{"formula": "C2H5 adsorbed on the Mo(110) surface with 2.3 preadsorbed Cp ligands per nm²", "case": "supercell area of 1.75 nm²", "xc": "rev-vdW-DF2", "remark": "this method missed its lab check on clean surfaces", "energy of formation from CH4(g) and H2(g) [eV]": 0.52}